First-principles data

CrB-type ZrAl (Cmcm), (001) top surface, current in that plane and perpendicular to [100], single crystal with fully diffuse surfaces / r²SCAN + a Boltzmann size-effect model (remark: not checked against measurements; its bulk resistivity comes from a calculation that missed its lab check) / ρ(295 K) of a square wire, w = h = 5 nm: 100 μΩ·cm / ρ(295 K) of a square wire, w = h = 10 nm: 73.7 μΩ·cm / ρ(295 K) of a square wire, w = h = 20 nm: 61.0 μΩ·cm
outward diffusion of H at the Si-terminated IrSi(011) surface, axes b < a < c, 1.3 H atoms/nm², from its most stable site up to 2.15 Å deep to that on the surface / BEEF-vdW on rescaled rev-vdW-DF2 geometries (remark: not checked against measurements) / effective barrier for the overall process, ZPE not included: 0.23 eV